First-principles data

1. GaInO4Zn (space group P2/m), point defect N_i, Ga and Zn ordered in rows, charge 0, C1 but nearly Cs symmetry, local vibrational mode: the 2nd highest of 2, an asymmetric Ga-N-In stretch: DFT-r2SCAN share of the mode's kinetic energy (on the defect's N) 0.85, share of the mode's kinetic energy (on a Ga 1.91 Å from the defect's N) 0.06
2. diamond cubic Si (space group Fd-3m), Ru on Si's site: DFT-HSE06 (remark: a further charge may be stable) only stable charge 0.00 e
3. wurtzite GaN alloyed with Lu at 16.7% of the cation sites, (0001) film, εxx = εyy = -3%, single SQS cell (Ga40Lu8N48): DFT (LDA) (remark: the same calculation in r2SCAN+rVV10 missed its lab check) optical permittivity perpendicular to c 5.88, optical permittivity along c 6.17
4. amorphous HfO2 with 6.7 OH per nm², inhibitor layer of butanoic acid (bound by nPrCOOH + OH* → C4H7O2* + H2O), 1.19 nm² cell, 0.8 molecules per nm²: r2SCAN+rVV10 (remark: one patch of a glass that a learned potential made) mean length of the O-Hf bonds to the surface 2.18 Å, mean Bader charge of a molecule's largest adsorbed fragment -0.75 e, change in the cell's dipole moment from the uninhibited surface (positive if its positive end points outward) 0.02 e Å
5. a-SiO2 with 4.1 surface OH sites per nm², etch step (*O)3SiF + CHF3(g) → (*O)2SiF2 + *OCHF2 (CHF3 breaking the Si-O back bond), at the silicon atom that originally has one 1.58 Å Si-F bond and 1.60, 1.61 and 1.63 Å Si-O bonds, losing the 1.63 Å bond, 1.45 nm² per cell: r2SCAN+rVV10 (remark: one patch of a glass that a learned potential made; one site of one small amorphous model; the reference surface relaxed to a lower form; the surface is metastable, as it has a lower form) length of the new Si-F bond in the product 1.57 Å, length of the new O-C bond in the product 1.36 Å
6. Mn at the (11-21)[1-100] symmetric tilt boundary in hexagonal close-packed Ru, substituted for Ru, areal solute concentration 1.19 atoms/nm²: LDA + Landauer transport (remark: the same calculation in r2SCAN missed its lab check on pure metals' clean boundaries; the functionals differ widely on the added resistance; what a magnetic solute adds depends strongly on the functional; may not be converged) specific resistance added to the clean boundary's 0.026 fΩ m², specific resistance 0.421 fΩ m², mean electron reflection probability 39.7 %, Landauer conductance per area 0.9441 ×10¹⁵ S/m²
7. gaseous BMe2(NH2), name: aminodimethylborane: ωB97M-V without VV10//ωB97X-D3(BJ) dipole moment 1.22 D
8. free-standing ZrO2 slab (parent phase: monoclinic P21/c, orientation: (001), cation layers: 6), 1 NH3 adsorbed on each surface per 27 Å² cell: r2SCAN+rVV10 (remark: not checked against measurements) surface stress along the cell's 5.13 Å edge (positive if tensile) -0.05 N/m, surface stress perpendicular to the cell's 5.13 Å edge (positive if tensile) 0.47 N/m, magnitude of the shear surface stress along the cell's 5.13 Å edge 0.51 N/m
9. Sn_Si substitutional defect at the (110) twin boundary in MnP-type NiSi, 0.68 nm² per solute atom: DFT-r2SCAN (remark: not checked against measurements; the fracture surfaces are metastable) Rice-Wang change in the work of separation per solute atom (negative if embrittling) (solute left where the cleavage finds it) -1.39 eV, change in the work of separation per area (solute left where the cleavage finds it) -0.33 J/m², free-surface segregation energy from a substitutional site in bulk NiSi (negative if bound) (solute left where the cleavage finds it) -1.51 eV
10. adsorbate-free Cu (111) facet, Cl atom (in Al2Cl5; bonded to 2 Al) of reacted Al2Cl6 (split into Al2Cl5 (on Cu) and Cl (on Cu)), adsorption density 1.14 nm⁻²: PBEsol ΔSCF on r2SCAN+rVV10 geometries (remark: its lab check passed, but had no case like this; other products may be lower) core-level Cl 2p3/2 binding energy (from the Fermi level, calibrated to one measured line) 199.74 eV
11. H2S on non-crystalline Si3N4 with surface densities of 4.3 F and 4.3 NH per nm², adsorbed without dissociation, 0.86/nm²: CCSD(T)-corrected RPA+rSE//r2SCAN+rVV10 (remark: not checked against measurements; one small patch, and a learned potential made the glass; the surface is metastable, as it has a lower form) adsorption energy (negative if bound) -0.38 eV
12. HCl adsorbed on Mo(321) with an Cl precoverage of 9.0 nm⁻², in-plane cell area 1.11 nm²: RPBE//rev-vdW-DF2 (remark: the same calculation in rev-vdW-DF2 missed its lab check on clean surfaces; an adsorbed state may be short-lived; it binds differently on the clean surface) change in adsorption energy from the clean surface (positive if weaker) 0.03 eV
13. am-Al2O3 with a surface OH concentration of 7.2 per nm², Si atom (bonded to N and 3 C) of intact adsorbed SiMe3(NMe2), adsorption density 0.90 nm⁻²: r2SCAN+rVV10 (remark: one small patch, and a learned potential made the glass; the surface is metastable, as it has a lower form) bond length Si-N 1.84 Å, shortest bond length Si-C 1.85 Å, longest bond length Si-C 1.87 Å, height above the adsorbate-free surface's top heavy atom 1.6 Å
14. gaseous SnOCl2, name: dichlorooxotin: r2SCAN-D4//ωB97X-D3(BJ) (remark: not checked against measurements) vertical ionization energy 10.26 eV, adiabatic ionization energy 9.84 eV, vertical electron affinity 1.67 eV, adiabatic electron affinity 3.13 eV, anion vertical detachment energy 3.99 eV
15. the gas-phase ion-pair formation e⁻ + HfF3(OH) → HfF3⁺ + OH⁻ + e⁻: CCSD(T)//ωB97X-D3(BJ) (remark: not checked against measurements) thermochemical threshold energy at 0 K 12.07 eV